Calculated properties

At the r2SCAN level, Au3Hf2 [No. 129] shows a plasma frequency ω_p of 3.18 eV, a root-mean-square Fermi velocity of 5.02 ×10⁵ m/s, a ρ_0λ product of 25.6 ×10⁻¹⁶ Ω m², a lowest free-carrier plasma energy of 1.15 eV, a largest principal plasma frequency of 3.81 eV and a ρλ product along the best axis of 17.9 ×10⁻¹⁶ Ω m².
According to r2SCAN, TiW7 [No. 166] has a plasma frequency ω_p of 5.32 eV, a root-mean-square Fermi velocity of 7.04 ×10⁵ m/s, a ρ_0λ product of 13.5 ×10⁻¹⁶ Ω m², a lowest free-carrier plasma energy of 5.30 eV, a largest principal plasma frequency of 5.38 eV and a ρλ product along the best axis of 12.9 ×10⁻¹⁶ Ω m².
At the r2SCAN level, Cr2Ru2N [R-3m] shows a plasma frequency ω_p of 3.20 eV, a root-mean-square Fermi velocity of 2.75 ×10⁵ m/s, a ρ_0λ product of 14.5 ×10⁻¹⁶ Ω m², a lowest free-carrier plasma energy of 1.63 eV, a largest principal plasma frequency of 3.74 eV and a ρλ product along the best axis of 10.9 ×10⁻¹⁶ Ω m².
According to r2SCAN, Au2MgTi [No. 47] has a plasma frequency ω_p of 5.12 eV, a root-mean-square Fermi velocity of 5.81 ×10⁵ m/s, a ρ_0λ product of 11.9 ×10⁻¹⁶ Ω m², a lowest free-carrier plasma energy of 4.11 eV, a largest principal plasma frequency of 5.72 eV and a ρλ product along the best axis of 9.55 ×10⁻¹⁶ Ω m².
According to r2SCAN, Ir3Sn2Zr2 [No. 160] has a plasma frequency ω_p of 1.86 eV, a root-mean-square Fermi velocity of 2.29 ×10⁵ m/s, a ρ_0λ product of 34.3 ×10⁻¹⁶ Ω m², a lowest free-carrier plasma energy of 1.85 eV, a largest principal plasma frequency of 1.87 eV and a ρλ product along the best axis of 34.1 ×10⁻¹⁶ Ω m².
According to r2SCAN, Mg2RhAg [Fm-3m] has a plasma frequency ω_p of 6.65 eV, a root-mean-square Fermi velocity of 8.59 ×10⁵ m/s and a ρ_0λ product of 9.98 ×10⁻¹⁶ Ω m².
According to r2SCAN, CuLaNO [No. 129] has a plasma frequency ω_p of 1.75 eV, a root-mean-square Fermi velocity of 3.74 ×10⁵ m/s, a ρ_0λ product of 62.2 ×10⁻¹⁶ Ω m², a lowest free-carrier plasma energy of 0.23 eV, a largest principal plasma frequency of 2.13 eV and a ρλ product along the best axis of 41.7 ×10⁻¹⁶ Ω m².
According to r2SCAN, AuInMg [No. 189] has a plasma frequency ω_p of 5.88 eV, a root-mean-square Fermi velocity of 9.37 ×10⁵ m/s, a ρ_0λ product of 14.6 ×10⁻¹⁶ Ω m², a lowest free-carrier plasma energy of 5.72 eV, a largest principal plasma frequency of 6.19 eV and a ρλ product along the best axis of 13.3 ×10⁻¹⁶ Ω m².
According to r2SCAN, NPd2Ti4 [No. 227] has a plasma frequency ω_p of 1.91 eV, a root-mean-square Fermi velocity of 1.52 ×10⁵ m/s, a ρ_0λ product of 22.7 ×10⁻¹⁶ Ω m² and a current spin polarisation P of -18 %.
At the r2SCAN level, Ge2Ni3Pd3Si [No. 189] shows a plasma frequency ω_p of 3.84 eV, a root-mean-square Fermi velocity of 5.34 ×10⁵ m/s, a ρ_0λ product of 18.3 ×10⁻¹⁶ Ω m², a lowest free-carrier plasma energy of 3.74 eV, a largest principal plasma frequency of 4.03 eV and a ρλ product along the best axis of 16.0 ×10⁻¹⁶ Ω m².
At the r2SCAN level, AuCa3Sn3 [No. 12] shows a plasma frequency ω_p of 2.59 eV, a root-mean-square Fermi velocity of 5.34 ×10⁵ m/s, a ρ_0λ product of 41.0 ×10⁻¹⁶ Ω m², a lowest free-carrier plasma energy of 1.75 eV, a largest principal plasma frequency of 3.55 eV and a ρλ product along the best axis of 24.0 ×10⁻¹⁶ Ω m².
At the r2SCAN level, C3Hf8In2N3 [No. 164] shows a plasma frequency ω_p of 2.80 eV, a root-mean-square Fermi velocity of 4.60 ×10⁵ m/s, a ρ_0λ product of 29.8 ×10⁻¹⁶ Ω m², a lowest free-carrier plasma energy of 1.94 eV, a largest principal plasma frequency of 3.14 eV and a ρλ product along the best axis of 24.1 ×10⁻¹⁶ Ω m².